DFT results

Compound & Case & Method & Remark & As 3d5/2 BE (vs. E$_{vac}$ of the adsorbate-free surface, one-point calibration to experiment) [eV] \\
\hline
amorphous HfO2 with 6.7 F per nm² & As atom (bonded to 3 H, and to Hf of the surface) of intact adsorbed AsH3, coverage 0.84 per nm² & HSE06 ΔSCF on r2SCAN+rVV10 geometries & its lab check passed, but had no case like this; one small patch, and a learned potential made the glass; the surface is metastable, as it has a lower form; its calibration, in a metal, may not carry over; a bond of the surface opens & 49.11 \\
bare GaAs(110) & surface As atom (bonded to 3 Ga and As; 0.2 Å below the adsorbate-free surface's top heavy atom) beside reacted SF6 (split into F3S (with no bond to the surface) and 3 × F (on Ga)), coverage 0.74 per nm² & HSE06 ΔSCF on r2SCAN+rVV10 geometries & its lab check passed, but had no case like this; its calibration, in a metal, may not carry over; other products may be lower & 46.02 \\